| compound | space group | functional | result |
|---|---|---|---|
| rhombohedral Co<sub>3</sub>MnO<sub>8</sub> | R-3m, no. 166 | r2SCAN+U+rVV10 | largest spin magnetic moment in an atom-centered sphere 2.64 μB |
| AgCd3Cl8 | C2/m | r2SCAN+rVV10 | largest spin magnetic moment in an atom-centered sphere 0.37 μB |
| hexagonal Co<sub>3</sub>Ru | P-6m2, no. 187 | DFT (r2SCAN) | largest spin magnetic moment in an atom-centered sphere 1.94 μB |
| Ca2CuRh3O8 | Cm | r2SCAN+U | largest spin magnetic moment in an atom-centered sphere 0.47 μB |
| V3Si | I-42m | DFT (r2SCAN) | largest spin magnetic moment in an atom-centered sphere 0.19 μB; energy of the lowest competing magnetic order relative to the lowest altermagnetic order -0.4 meV per magnetic atom |
| monoclinic InCr(BF<sub>4</sub>)<sub>2</sub> | C2/m, no. 12 | r2SCAN+U | largest spin magnetic moment in an atom-centered sphere 3.63 μB |
| La2Co3Ru | Cm | DFT (r2SCAN) | largest spin magnetic moment in an atom-centered sphere 1.70 μB |
| tetragonal LaPuZn<sub>2</sub>Sb<sub>2</sub>O<sub>2</sub> | P4mm, no. 99 | DFT (r2SCAN) | largest spin magnetic moment in an atom-centered sphere 4.38 μB |